First-principles data

Formula & Case & Functional & Remark & Result \\
\hline
hydroxylated anatase TiO2(001) surface (4.7 terminal OH/nm²) & Cl atom (bonded to Mo, and to Ti of the surface) of intact adsorbed MoO2Cl2, coverage 0.78 × 10¹⁴ cm⁻² & r²SCAN ΔSCF on r²SCAN+rVV10 geometries & not checked against measurements; the real surface's full reconstruction is left out & core-level Cl 2p3/2 binding-energy shift (relative to Cl bonded to Mo in gaseous MoO2Cl2) -1.90 eV; initial-state part of the Cl 2p3/2 shift (relative to Cl bonded to Mo in gaseous MoO2Cl2) -0.45 eV; final-state (screening) part of the Cl 2p3/2 shift (relative to Cl bonded to Mo in gaseous MoO2Cl2) -1.45 eV \\
clean (111) facet of bixbyite-structured In2O3 & Cl atom (in Cl2HSi; bonded to Si; Cl-Si 2.11 Å) of reacted SiHCl3 (split into Cl2HSi (on O) and Cl (on In)), coverage 0.56 × 10¹⁴ cm⁻² & PBEsol ΔSCF on r²SCAN+rVV10 geometries & not checked against measurements; other products may be lower & core-level Cl 2p3/2 binding-energy shift (relative to Cl bonded to Si in gaseous SiHCl3) -0.93 eV \\
α-quartz SiO2(0001) with 9.7 geminal silanols per nm² & Cl atom (bonded to Ta; Cl-Ta 2.31 Å; one of 4 alike) of intact adsorbed TaCl5, coverage 0.70 per nm² & r²SCAN ΔSCF on r²SCAN+rVV10 geometries & not checked against measurements & core-level Cl 2p3/2 binding-energy shift (relative to Cl bonded to Ta in gaseous TaCl5, a mean over 5 such atoms) -1.21 eV; initial-state part of the Cl 2p3/2 shift (relative to Cl bonded to Ta in gaseous TaCl5, a mean over 5 such atoms) -0.49 eV; final-state (screening) part of the Cl 2p3/2 shift (relative to Cl bonded to Ta in gaseous TaCl5, a mean over 5 such atoms) -0.72 eV \\
bare Al(111) & Cl atom (in Cl2HSi; bonded to Si) of reacted SiHCl3 (split into Cl2HSi (on Al) and Cl (on Al)), coverage 0.91 per nm² & RPBE ΔSCF on r²SCAN+rVV10 geometries & not checked against measurements; other products may be lower & core-level Cl 2p3/2 binding-energy shift (relative to Cl bonded to Si in gaseous SiHCl3, after adding the adsorbate-free surface's work function) -3.25 eV \\
2×1-reconstructed Si(100) slab with both atoms of every dimer singly F-terminated & Cl atom (bonded to Ta; Cl-Ta 2.23 Å) of intact adsorbed TaCl5, coverage 0.85 × 10¹⁴ cm⁻² & HSE06 ΔSCF on r²SCAN+rVV10 geometries & not checked against measurements; less sure, as electrons probably drifted into a level that the hole pulls down & core-level Cl 2p3/2 binding-energy shift (relative to Cl bonded to Ta in gaseous TaCl5, a mean over 5 such atoms) -0.20 eV \\
HfO2(-111) (monoclinic, clean surface) & Cl atom (in C2H6ClSi; bonded to Si, and to Hf of the surface) of reacted SiMe2Cl2 (split into C2H6ClSi (on Hf and O) and Cl (on Hf)), coverage 0.76 × 10¹⁴ cm⁻² & HSE06 ΔSCF on r²SCAN+rVV10 geometries & not checked against measurements; other products may be lower & core-level Cl 2p3/2 binding-energy shift (relative to Cl bonded to Si in gaseous SiMe2Cl2) -0.54 eV \\
bare Cu(111) slab & Cl atom (in AlCl2; bonded to Al, and to Cu of the surface) of the adsorbed product of the step AlCl3 → AlCl2* + Cl*, coverage 1.14 × 10¹⁴ cm⁻² & RPBE ΔSCF on r²SCAN+rVV10 geometries & not checked against measurements; the product may have lower forms & core-level Cl 2p3/2 binding-energy shift (relative to Cl bonded to Al in gaseous AlCl3, after adding the adsorbate-free surface's work function) -3.19 eV \\
clean AlN(10-10) slab & Cl atom (in Cl3Ti; bonded to Ti) of the adsorbed product of the step TiCl4 → TiCl3* + Cl*, coverage 1.08 × 10¹⁴ cm⁻² & PBEsol ΔSCF on r²SCAN+rVV10 geometries & not checked against measurements; the product may have lower forms & core-level Cl 2p3/2 binding-energy shift (relative to Cl bonded to Ti in gaseous TiCl4) -2.98 eV \\
ZrO2(-111) (monoclinic, hydroxylated, bridging OH at 4.5 nm⁻²) & Cl atom (bonded to B, and to Zr of the surface; one of 2 alike) of intact adsorbed BCl3, coverage 0.75 × 10¹⁴ cm⁻² & PBEsol ΔSCF on r²SCAN+rVV10 geometries & not checked against measurements; a bond of the surface opens & core-level Cl 2p3/2 binding-energy shift (relative to Cl bonded to B in gaseous BCl3) -2.39 eV \\
a-InGaZnO4 (6.9 OH/nm²) & Cl atom (bonded to Ta, and to Zn of the surface) of intact adsorbed TaCl5, coverage 0.86 × 10¹⁴ cm⁻² & PBEsol ΔSCF on r²SCAN+rVV10 geometries & not checked against measurements; one small patch, and a learned potential made the glass; the surface is metastable, as it has a lower form; at best metastable, as a reacted form is lower; a bond of the surface opens & core-level Cl 2p3/2 binding-energy shift (relative to Cl bonded to Ta in gaseous TaCl5, a mean over 5 such atoms) -2.28 eV \\
bare Pt(111) & Cl atom (in Cl3Si; bonded to Si; one of 3 alike) of reacted Si2Cl6 (split into Cl3Si (on Pt), Cl2Si (on Pt) and Cl (on Pt)), coverage 0.94 per nm² & PBEsol ΔSCF on r²SCAN+rVV10 geometries & not checked against measurements; other products may be lower & core-level Cl 2p3/2 binding-energy shift (relative to Cl bonded to Si in gaseous Si2Cl6, after adding the adsorbate-free surface's work function) -1.86 eV \\
bare W(110) slab & Cl atom (in Cl4Ta; bonded to Ta) of reacted TaCl5 (split into Cl4Ta (on W) and Cl (on W)), coverage 0.88 × 10¹⁴ cm⁻² & r²SCAN ΔSCF on r²SCAN+rVV10 geometries & not checked against measurements; other products may be lower & core-level Cl 2p3/2 binding-energy shift (relative to Cl bonded to Ta in gaseous TaCl5, a mean over 5 such atoms, after adding the adsorbate-free surface's work function) -2.61 eV; initial-state part of the Cl 2p3/2 shift (relative to Cl bonded to Ta in gaseous TaCl5, a mean over 5 such atoms, after adding the adsorbate-free surface's work function) -0.59 eV; final-state (screening) part of the Cl 2p3/2 shift (relative to Cl bonded to Ta in gaseous TaCl5, a mean over 5 such atoms, after adding the adsorbate-free surface's work function) -2.02 eV \\
O-precovered Ru(0001) (0.25 ML, hcp sites, 2×2) & Cl atom (in Cl4W; bonded to W, and to Ru of the surface) of reacted WCl6 (split into Cl4W (on O and Ru) and 2 × Cl (on Ru)), coverage 0.99 × 10¹⁴ cm⁻² & r²SCAN ΔSCF on r²SCAN+rVV10 geometries & not checked against measurements; other products may be lower & core-level Cl 2p3/2 binding-energy shift (relative to Cl bonded to W in gaseous WCl6, after adding the adsorbate-free surface's work function) -1.42 eV; initial-state part of the Cl 2p3/2 shift (relative to Cl bonded to W in gaseous WCl6, after adding the adsorbate-free surface's work function) 0.69 eV; final-state (screening) part of the Cl 2p3/2 shift (relative to Cl bonded to W in gaseous WCl6, after adding the adsorbate-free surface's work function) -2.11 eV \\
hydroxylated hexagonal La2O3(0001), with 10.0 OH per nm² & Cl atom (bonded to 2 La of the surface; accepting 3 H bonds from O) of reacted SiMe3Cl (split into C3H9Si (on O) and Cl (on La)), coverage 0.83 per nm² & r²SCAN ΔSCF on r²SCAN+rVV10 geometries & not checked against measurements; one of several forms of this termination; the surface is metastable, as it has a lower form; other products may be lower; a little less sure, as it converged slowly & core-level Cl 2p3/2 binding-energy shift (relative to Cl bonded to Si in gaseous SiMe3Cl) -3.89 eV; final-state (screening) part of the Cl 2p3/2 shift (relative to Cl bonded to Si in gaseous SiMe3Cl) -1.52 eV \\
hydroxylated wz-ZnO(0001) (5.6 μ-OH nm⁻²) & Cl atom (in ClF2; bonded to 2 F, and to O of the surface) of reacted ClF3 (split into ClF2 (on O and Zn) and F (on Zn)), coverage 0.92 × 10¹⁴ cm⁻² & PBEsol ΔSCF on r²SCAN+rVV10 geometries & not checked against measurements; the slab has an unscreened polarization field; other products may be lower; less sure, as electrons probably drifted into a level that the hole pulls down & core-level Cl 2p3/2 binding-energy shift (relative to Cl bonded to 3 F in gaseous ClF3) -6.27 eV \\
Ir(111), with a quarter layer of O in fcc hollows (2×2) & Cl atom (in Cl4Ta; bonded to Ta, and to Ir of the surface; Cl-Ta 2.56 Å, Cl-surface Ir 2.40 Å; one of 2 alike) of reacted TaCl5 (split into Cl4Ta (on Ir and O) and Cl (on Ir)), coverage 0.98 per nm² & RPBE ΔSCF on r²SCAN+rVV10 geometries & not checked against measurements; other products may be lower & core-level Cl 2p3/2 binding-energy shift (relative to Cl bonded to Ta in gaseous TaCl5, a mean over 5 such atoms, after adding the adsorbate-free surface's work function) -2.26 eV \\